First-principles data

With r2SCAN, we obtain for the (221) surface of La3AlO6 (Cmc21) (remark: may be polar) a surface formation energy of 1.02 J m⁻².

Calculations on Sn$_2$GeO$_6$ (P4$_2$/mnm, tetragonal) with HSE06 yield a theoretical band gap of 3.03 eV.

Calculations on LiCa$_3$YMg$_3$SeS$_7$ (Cm, monoclinic) with DD-r2SCANH with spin-orbit coupling yield an offset of the lowest direct gap above the band gap computed with DD-r²SCANH of 0.00 eV.

Calculations on C11b HfPd$_2$ with r2SCAN yield a volume per atom of 16.8 Å3/atom.

Calculations on dicalcium ruthenate (Pbca, orthorhombic) with r2SCAN yield a theoretical density of 4.56 g cm⁻³, a decomposition energy ΔE$_d$ (compound minus competing phases) of 21 meV/atom and a cohesive energy E$_c$ of 5.50 eV/atom.

Calculations on Pb5Sn5Se9S (Pmc21) with vdW-DF3-opt2 yield a volume per atom of 27.7 Å3/atom.

Calculations on TiGeO$_4$ (P3$_1$21, trigonal) with HSE06 yield a ΔE$_f$ of -2.41 eV/atom.

Calculations on the yttrium nickel tin germanide Y$_6$Ni$_{16}$SnGe$_6$ (Fm$\bar{3}$m, cubic) with r2SCAN yield a theoretical band gap of 0.00 eV.